Computed values

HISS run on tetragonal In2AsSb(100) surface in P4/nmm, slab thickness = 5.7 Å (remark: doubtful) finished: mean density of states in a window of roughly ±0.2 eV centred on EF = 0.333 states/eV per atom
hybrid DFT (HSE06) run on Ti3TaIn2C2 in P3m1, (11-20) surface, 7.8 Å film finished: mean density of states in a window of roughly ±0.2 eV centred on EF = 0.419 states/eV per atom
DFT (r2SCAN) run on BaAg2GaGe, (100) film, thickness ≈ 9 Å, indices referred to the ordered cell, Zn substituted for the outermost Ag (remark: doubtful) finished: mean density of states in a window of roughly ±0.2 eV centred on EF = 0.557 states/eV per atom
WC run on tetragonal TaCu in P4/nmm finished: mean density of states in a window of roughly ±0.2 eV centred on EF = 0.767 states/eV per atom, average vF = 4.501 10⁵ m/s